Simulation summary

At the r2SCAN+rVV10 with HSE06 band edges level, orthorhombic FeP$_2$(010) deposited on rhombohedral GeSb$_2$Te$_4$(0001) (remark: this method missed its lab check) shows a conduction offset (film less substrate) of 0.36 eV.